Calculated properties

r2SCAN+rVV10//rev-vdW-DF2 predicts that the dissociation of adsorbed BHCl into adsorbed BCl and H on Cu(111) (remark: not checked against measurements) has a reaction energy with each species adsorbed separately of -0.09 eV.
HSE06-D3(BJ) gives the band of the rock of CH3 bonded to Si (mixed with the bend of OH bonded to two Al; the 2nd highest in wavenumber of 3 such; 2 modes per cell) at the reacting site after the step O-H* + SiMe3Cl → O-SiMe3* + HCl on hydroxyl-terminated α-Al2O3(0001) (15.3 μ-OH/nm²) (simulation cell of 1.4 nm²) (remark: not checked against measurements; the product may have lower forms) an I_IR per cell (E ⊥ surface) of 14 km/mol.
ωB97X-D3(BJ) predicts that the gas-phase oxidative addition of HI to Ru(CO)3 to form RuHI(CO)3 has a q(Ru) (Hirshfeld, reactant 1) of 0.20 e, a second reactant's reacting I–H bond length of 1.61 Å, a Mayer bond order (MBO) of the reactive I–H bond in the second reactant of 0.99 and a Hirshfeld atomic charge q(I) in the second reactant of -0.06 e.
r²SCAN gives C (Fd-3m) (relaxed (111)[11-2] shear, constant hydrostatic P = 4 GPa, stress and strain measured from the pressurized state) a strain perpendicular to the slip plane at a shear strain of 1.4% of 0.0 %, a strain perpendicular to the slip plane at a shear strain of 3.5% of 0.1 %, a strain perpendicular to the slip plane at a shear strain of 7% of 0.2 %, a strain perpendicular to the slip plane at a shear strain of 10.5% of 0.4 %, a strain perpendicular to the slip plane at a shear strain of 14% of 0.7 % and a strain perpendicular to the slip plane at a shear strain of 17.5% of 1.1 %.